{"formula": "ZnHg3S2Te2", "sg": "P3m1, no. 156", "xc": "WC", "reflectance at 589 nm [%]": 32.16, "refractive index at 589 nm": 3.434, "extinction coefficient at 589 nm": 0.767, "refractive index at 193 nm": 1.689, "extinction coefficient at 193 nm": 1.999}
{"formula": "GaCoMn2", "sg": "F-43m, no. 216", "xc": "MS-PBEl", "remark": "doubtful: the run may have ended in a false, metastable or unconverged electronic or spin state", "reflectance at 589 nm [%]": 51.23, "refractive index at 589 nm": 3.310, "extinction coefficient at 589 nm": 2.927, "refractive index at 193 nm": 1.633, "extinction coefficient at 193 nm": 1.807}
{"formula": "AuBaAs", "sg": "P63/mmc, no. 194", "xc": "GGA-PBEsol", "reflectance at 589 nm [%]": 51.93, "refractive index at 589 nm": 3.325, "extinction coefficient at 589 nm": 2.993, "refractive index at 193 nm": 1.541, "extinction coefficient at 193 nm": 1.721}
{"formula": "PdVTa", "sg": "P21/m, no. 11", "case": "superlattice period 2 + 2", "xc": "GGA-PBEsol", "reflectance at 589 nm [%]": 60.93, "refractive index at 589 nm": 3.552, "extinction coefficient at 589 nm": 3.955, "refractive index at 193 nm": 1.240, "extinction coefficient at 193 nm": 2.495}
{"formula": "Ga2Al2N2PAs", "sg": "Amm2, no. 38", "case": "superlattice period 1 + 1", "xc": "MS1", "reflectance at 589 nm [%]": 23.47, "refractive index at 589 nm": 2.843, "extinction coefficient at 589 nm": 0.302, "extinction coefficient at 193 nm": 2.410}
{"formula": "ordered Mg0.5Cd0.5Te", "sg": "Pmmm, no. 47", "case": "superlattice period 3 + 3", "xc": "GGA-PBEsol", "reflectance at 589 nm [%]": 39.73, "refractive index at 589 nm": 4.260, "extinction coefficient at 589 nm": 0.777, "refractive index at 193 nm": 1.194, "extinction coefficient at 193 nm": 2.409}
{"formula": "PbPtPdYb", "sg": "P4/mmm, no. 123", "case": "superlattice period 1 + 1", "xc": "SCAN", "reflectance at 589 nm [%]": 64.56, "refractive index at 589 nm": 2.409, "extinction coefficient at 589 nm": 3.945, "refractive index at 193 nm": 1.263, "extinction coefficient at 193 nm": 1.794}
{"formula": "MoAs2", "sg": "P63/mmc, no. 194", "xc": "LAK", "reflectance at 589 nm [%]": 44.39, "refractive index at 589 nm": 4.379, "extinction coefficient at 589 nm": 1.602, "refractive index at 193 nm": 1.421, "extinction coefficient at 193 nm": 2.624}
{"formula": "alpha-FeSi2", "xc": "DFT-LDA", "reflectance at 589 nm [%]": 44.31, "refractive index at 589 nm": 3.966, "extinction coefficient at 589 nm": 1.956, "refractive index at 193 nm": 2.410, "extinction coefficient at 193 nm": 2.745, "expt.": "FeSi2 (Cmce): refractive index 3.991"}
{"formula": "NiMnSe2", "sg": "P-4m2, no. 115", "xc": "rev-vdW-DF2", "reflectance at 589 nm [%]": 41.65, "refractive index at 589 nm": 2.974, "extinction coefficient at 589 nm": 2.144, "refractive index at 193 nm": 1.565, "extinction coefficient at 193 nm": 1.343}
{"formula": "PdNiNb", "sg": "Pmmm, no. 47", "case": "superlattice period 1 + 1", "xc": "GGA-PBEsol", "reflectance at 589 nm [%]": 56.48, "refractive index at 589 nm": 4.059, "extinction coefficient at 589 nm": 3.422, "refractive index at 193 nm": 1.107, "extinction coefficient at 193 nm": 2.477}
{"formula": "ZnFeZr2", "sg": "P4/mmm, no. 123", "xc": "AM05", "reflectance at 589 nm [%]": 56.35, "refractive index at 589 nm": 3.502, "extinction coefficient at 589 nm": 3.438, "refractive index at 193 nm": 1.182, "extinction coefficient at 193 nm": 2.267}
{"formula": "CoTa2", "sg": "I4/mcm, no. 140", "xc": "r²SCAN", "reflectance at 589 nm [%]": 58.32, "refractive index at 193 nm": 1.753}
{"formula": "AuTiGeSi", "sg": "P4/nmm, no. 129", "xc": "DFT-LDA", "reflectance at 589 nm [%]": 61.80, "refractive index at 193 nm": 1.170, "extinction coefficient at 193 nm": 2.484}
{"formula": "PdV5", "sg": "P4/mmm, no. 123", "xc": "GGA-PBEsol", "reflectance at 589 nm [%]": 56.80, "refractive index at 193 nm": 1.007}
{"formula": "Cd3Hg3S4Se2", "sg": "P1", "case": "1 + 1 superlattice", "xc": "GGA-PBEsol", "reflectance at 589 nm [%]": 26.37, "refractive index at 589 nm": 2.959, "refractive index at 193 nm": 2.067, "extinction coefficient at 193 nm": 1.469}
{"formula": "HgMg2As2", "sg": "P3m1, no. 156", "xc": "GGA-PBEsol", "reflectance at 589 nm [%]": 49.40, "refractive index at 589 nm": 4.641, "extinction coefficient at 589 nm": 2.206, "refractive index at 193 nm": 0.829, "extinction coefficient at 193 nm": 2.218}
{"formula": "Ag2Ca", "sg": "P6/mmm, no. 191", "xc": "v2-sregTM", "reflectance at 589 nm [%]": 71.29, "refractive index at 589 nm": 1.555, "extinction coefficient at 589 nm": 3.890, "refractive index at 193 nm": 0.951, "extinction coefficient at 193 nm": 1.417}
{"formula": "Al2PBi", "sg": "R-3m, no. 166", "xc": "GGA-PBEsol", "reflectance at 589 nm [%]": 58.72, "refractive index at 589 nm": 3.971, "extinction coefficient at 589 nm": 3.710, "refractive index at 193 nm": 0.654, "extinction coefficient at 193 nm": 2.488}
{"formula": "RbCuC2", "sg": "P4/mmm", "xc": "r²SCAN", "remark": "doubtful: two programs disagree under PBEsol", "reflectance at 589 nm [%]": 19.71, "refractive index at 589 nm": 2.587, "extinction coefficient at 589 nm": 0.146}
{"formula": "PbSrH2O2ClBr", "sg": "P3m1, no. 156", "case": "superlattice period 1 + 1", "xc": "HSE06+BSE", "reflectance at 589 nm [%]": 12.90, "refractive index at 589 nm": 2.121}
{"formula": "PdNbTa", "sg": "P4/nbm, no. 125", "case": "superlattice period 2 + 2", "xc": "GGA-PBEsol", "reflectance at 589 nm [%]": 61.92, "refractive index at 589 nm": 3.190, "extinction coefficient at 589 nm": 3.994, "refractive index at 193 nm": 1.397, "extinction coefficient at 193 nm": 2.171}
{"formula": "LiBS2", "sg": "I-42d, no. 122", "xc": "HSE06+BSE", "reflectance at 589 nm [%]": 18.00, "refractive index at 589 nm": 2.474}
{"formula": "SnHf2", "sg": "I4/mcm, no. 140", "xc": "rVV10", "reflectance at 589 nm [%]": 48.59, "refractive index at 589 nm": 3.663, "extinction coefficient at 589 nm": 2.600, "refractive index at 193 nm": 1.823, "extinction coefficient at 193 nm": 2.998}